Computed values

Crystal; Space group; Case; Method; Integrated spin magnetization in the atom's Voronoi volume [electrons]; PAW-sphere s spin population of the atom [electrons]; p-orbital spin population in the atom's PAW sphere [electrons]
4H-SiC; P63mc; Be on Si's site next to vanadium (V, which isn't a vacancy) on Si's site, 4H polytype, charge -2, spin 1/2, on the hexagonal site of Si and the quasi-cubic site of Si, about Cs symmetry, nucleus: Si with 4 C at 1.85 to 1.89 Å, 2.96 Å from the atom with the most spin, mean of 2 alike; HSE; 0.007; 0.003; 0.004